r2SCAN shifted to the HSE06 gap run on RbTlSe2O8 (R-3) finished: static refractive index n(0) = 1.77, high-frequency dielectric constant ε∞ = 3.14, index of refraction n for 589 nm light = 1.81, birefringence Δn at long wavelengths = 0.019, optical anisotropy Δn (589 nm) = 0.024, Abbe no. = 29
r2SCAN shifted to the HSE06 gap + SOC run on cesium lanthanum telluride CsLaTe2 (R-3m) finished: static refractive index n(0) = 2.40, high-frequency dielectric constant ε∞ = 5.74, index of refraction n for 589 nm light = 2.69, birefringence Δn at long wavelengths = 0.117, optical anisotropy Δn (589 nm) = 0.212, energy at which direct absorption first reaches 1 per micrometre = 2.50 eV
r2SCAN+rVV10 shifted to the HSE06 gap run on C9H12F9OP (R3c) finished: static refractive index n(0) = 1.50, high-frequency dielectric constant ε∞ = 2.24, index of refraction n for 589 nm light = 1.50, birefringence Δn at long wavelengths = 0.003, optical anisotropy Δn (589 nm) = 0.003, Abbe no. = 82
r2SCAN shifted to the HSE06 gap + SOC run on ZrYbSi2O7 (C2) finished: static refractive index n(0) = 2.08, high-frequency dielectric constant ε∞ = 4.31, index of refraction n for 589 nm light = 2.61, birefringence Δn at long wavelengths = 0.382, optical anisotropy Δn (589 nm) = 1.130, energy at which direct absorption first reaches 1 per micrometre = 1.73 eV